Simulation summary

r2SCAN meta-GGA predicts that trigonal CrN6Nb2Ta3 (P3) (remark: doubtful: it includes the strain energy of another functional's geometry) has a mixing enthalpy with respect to P-6 TaNbN2 and P-6 TaCrN2 of 47.21 meV per atom.